crystal, symmetry, case, method, remark, result
orthorhombic MgHgBeS3 (magnesium mercury beryllium sulfide), Imm2, -1.5% (001) biaxial strain, HSEsol+SOC, without LO-TO splitting, highest Γ-point phonon frequency 560 cm⁻¹
BaRhAg2, R3m, -, SOGGA11, -, theoretical bandgap energy 0.0 eV
rhombohedral Ge7S5SeTe, R3m, -, PBE0, doubtful: it relaxed to a cell whose proportions differ from the given one's by over 8%, theoretical minimum direct band gap 1.478 eV
Ca2Pd2Li, Immm, -, MACE-MPA-0 (machine-learned potential), -, Voigt–Reuss–Hill shear modulus 23.23 GPa; VRH Young's modulus 59.99 GPa; νH 0.291; longitudinal wave speed cL in a polycrystal 4.181 km/s; aggregate shear-wave velocity VS 2.270 km/s; θD^el 268.7 K
monoclinic CuAl2Se3Br, Cm, -, LDA+U, doubtful, mh* (harmonic average over directions) 0.802 m0
B3 BeS, -, uniaxial strain ε = -1% along [001], PET-OMat-S (machine-learned potential), -, energy difference ΔE with respect to the unstrained lattice 0.528 meV per atom; applied uniaxial stress (σ > 0 for tension) -1.177 GPa
tetragonal intermetallic V2Ru3In, P4/mmm, -, DFT-r2SCAN, -, electronic DOS in a window of about ±0.4 eV centered on the Fermi energy 0.948 states/eV per atom
trigonal TaCo2As2 (tantalum cobalt arsenide), P-3m1, -, PBEsol+DMFT, -, largest persistent d-electron local moment in the paramagnet 0.147 μB; largest unscreened (instantaneous) d-shell local moment 1.385 μB; quasiparticle mass enhancement 1.278